Simulation summary

Within PET-OMat-S+D3(BJ) (machine-learned potential), LiSiNO(100) in No. 29 (5.2-Å-thick slab) is found to have a surface energy of 1.75 J/m2.

Within DFT-PBEsol, BeZnS2(11-20) in No. 160 (7.2-Å-thick slab) is found to have a surface energy of 0.52 J/m2.

Within vdW-DF, AlBN2(11-20) in No. 156 (5.7-Å-thick slab) (remark: doubtful: it includes the strain energy of another functional's geometry) is found to have a surface energy of 0.88 J/m2.

Within SevenNet-l3i5 (machine-learned potential), PtS(101) in No. 131 (18.1-Å-thick slab) is found to have a surface energy of 0.65 J/m2.

Within DFT-PBEsol, WC-type MoN(11-20) (8.6-Å-thick slab) (remark: doubtful: it includes the strain energy of another functional's geometry) is found to have a surface energy of 2.35 J/m2.

Within DFT-PBEsol, a (010) slab of sinoite (Si2N2O) (11.0-Å-thick slab) is found to have a surface energy of 2.19 J/m2.

Mg2ZnO3(010) in No. 71 (8.5-Å-thick slab) was studied in rigid-ion Morse (force field), where its surface energy equals 1.07 J/m2.

Within AM05, the (100) surface of Hf6CN5 in C2/m (6.8 Å film) (remark: doubtful: it includes the strain energy of another functional's geometry) is found to have a surface energy of 1.58 J/m2.

Within DFT-PBE, Pb2CGe(10-10) in No. 186 (3.6-Å-thick slab) is found to have a surface energy of 0.31 J/m2.

Within DFT-PBEsol, HfWO4(010) in No. 65 (13.9-Å-thick slab) is found to have a surface energy of 0.94 J/m2.

tetragonal LaOCl(101) in No. 129 (14.2-Å-thick slab) was studied in PBE+D3 (remark: doubtful: it includes the strain energy of another functional's geometry), where its surface energy equals 1.02 J/m2.

rock-salt KH(110) (7.9-Å-thick slab) was studied in PET-OMat-S (machine-learned potential), where its surface energy equals 0.27 J/m2.

Within LDA (VWN), CsCl-type PdAl(110) (10.9-Å-thick slab) (remark: doubtful: it includes the strain energy of another functional's geometry) is found to have a surface energy of 1.52 J/m2.

ordered Ta0.5Nb0.5As(010) in No. 44 (5.2-Å-thick slab) was studied in PET-MAD-S 1.6 (machine-learned potential), where its surface energy equals 2.49 J/m2.

Co2NiSi6(100) in No. 139 (5.7-Å-thick slab) was studied in DFT-PBEsol (remark: doubtful: it includes the strain energy of another functional's geometry), where its surface energy equals 1.90 J/m2.

Ti(0001) in No. 191 (3.7-Å-thick slab) was studied in MEAM (force field), where its surface energy equals 1.91 J/m2. In experiments on Ti (phase not stated), the mean surface energy is 1.7 J/m² (high temperature, printed temperature unit doubtful).

Within RPBE, CdAl2(100) in No. 71 (10.1-Å-thick slab) is found to have a surface energy of 0.61 J/m2.

Within MACE-MPA-0 (machine-learned potential), RuIrO4(100) in No. 113 (4.5-Å-thick slab) is found to have a surface energy of 1.53 J/m2.

The (001) surface of Si2C in Fd-3m (4.0 Å film) was studied in DFT-PBEsol, where its surface energy equals 0.90 J/m2.

Within PET-OMat-S (machine-learned potential), Co2B(101) in No. 140 (6.4-Å-thick slab) is found to have a surface energy of 2.67 J/m2.

Within SevenNet-0 (machine-learned potential), Na2ZnGeO4(010) in No. 20 (7.7-Å-thick slab) is found to have a surface energy of 1.04 J/m2.

The (110) surface of RuRhAl2 in P4/mmm (10.5 Å film) was studied in PW91 (remark: doubtful: it includes the strain energy of another functional's geometry), where its surface energy equals 2.10 J/m2.

The (110) surface of Ni3Sn4 in C2/m (3.8 Å film) was studied in DFT (LDA) (remark: doubtful: it includes the strain energy of another functional's geometry), where its surface energy equals 1.36 J/m2.

Within DFT (r2SCAN), CsAgF3(100) in No. 140 (12.6-Å-thick slab) is found to have a surface energy of 0.35 J/m2.

Within DFT-PBEsol, Mg4AlSb(11-20) in No. 166 (4.7-Å-thick slab) is found to have a surface energy of 0.60 J/m2.

Within r2SCAN+rVV10, the (100) surface of IrNiGaBi in Pmn21 (7.8 Å film) (remark: doubtful: it includes the strain energy of another functional's geometry) is found to have a surface energy of 1.20 J/m2.

ordered Ta0.5Nb0.5P(010) in No. 25 (8.3-Å-thick slab) was studied in SevenNet-0 (machine-learned potential), where its surface energy equals 2.11 J/m2.

Within WC, GaInO3(11-20) in No. 161 (7.9-Å-thick slab) (remark: doubtful: it includes the strain energy of another functional's geometry) is found to have a surface energy of 1.32 J/m2.

FeB-type LaSi(010) in No. 62 (4.0-Å-thick slab) was studied in PET-OMAD-S (machine-learned potential), where its surface energy equals 0.90 J/m2.

Within SevenNet-l3i5 (machine-learned potential), pyrite-type PtSb2(001) in No. 205 (13.1-Å-thick slab) is found to have a surface energy of 0.58 J/m2.

Within DFT-PBEsol, ScTaO4(110) in No. 109 (7.1-Å-thick slab) is found to have a surface energy of 1.15 J/m2.

AlInO3(11-20) in No. 161 (10.3-Å-thick slab) was studied in DFT (r2SCAN), where its surface energy equals 1.51 J/m2.